{"compound": "wurtzite gallium nitride", "space_group": "P63mc, hexagonal", "system": "Sc–vacancy defect pair (Sc_Ga–V_N), net spin 0 μB at charge +3 and 1 μB at charge +2, in a metastable form at charge +2", "method": "HISS", "remark": "the pair isn't bound at some charges", "mass-weighted displacement ΔQ between the charge states (+3/+2) [amu^½ Å]": 5.79, "largest displacement of an atom between the charge states (+3/+2) [Å]": 0.70}
{"compound": "4H-silicon carbide", "space_group": "P63mc, hexagonal", "system": "substitutional Rh on the Si site (Rh_Si), on the hexagonal site of Si, net spin 1 μB at charge 0 and 2 μB at charge -1", "method": "r2SCAN", "mass-weighted displacement ΔQ between the charge states (0/-1) [amu^½ Å]": 0.69, "largest displacement of an atom between the charge states (0/-1) [Å]": 0.08}
{"compound": "monoclinic hafnium oxide", "space_group": "P21/c, monoclinic", "system": "substitutional vanadium on the Hf site, net spin 1 μB at charge 0 and 2 μB at charge -1", "method": "HSE06", "mass-weighted displacement ΔQ between the charge states (0/-1) [amu^½ Å]": 2.05, "largest displacement of an atom between the charge states (0/-1) [Å]": 0.14}
{"compound": "β-silicon nitride", "system": "substitutional Ag on the Si site (Ag_Si), net spin 3 μB at charge 0 and 2 μB at charge -1", "method": "DD-r2SCAN", "mass-weighted displacement ΔQ between the charge states (0/-1) [amu^½ Å]": 0.97, "largest displacement of an atom between the charge states (0/-1) [Å]": 0.08}
{"compound": "c-silicon", "system": "As in an interstitial position (As_i), net spin 1 μB at charge 0 and 0 μB at charge -1", "method": "HSE06", "mass-weighted displacement ΔQ between the charge states (0/-1) [amu^½ Å]": 5.64, "largest displacement of an atom between the charge states (0/-1) [Å]": 0.62}
{"compound": "quartz (silica)", "space_group": "P3221, trigonal", "system": "substitutional Cd on the Si site (Cd_Si), net spin 1 μB at charge +1 and 0 μB at charge 0", "method": "r2SCAN", "remark": "it has rearranged away from the named sites; the same atoms are lower as another defect", "mass-weighted displacement ΔQ between the charge states (+1/0) [amu^½ Å]": 3.32, "largest displacement of an atom between the charge states (+1/0) [Å]": 0.23}
{"compound": "diamond-cubic germanium", "system": "Sb–vacancy pair (E center) (Sb_Ge–V_Ge), net spin 1 μB at charge 0 and 2 μB at charge -1", "method": "DD-r2SCAN", "remark": "the spin is unsure; depends on the cell's size", "mass-weighted displacement ΔQ between the charge states (0/-1) [amu^½ Å]": 2.75, "largest displacement of an atom between the charge states (0/-1) [Å]": 0.17}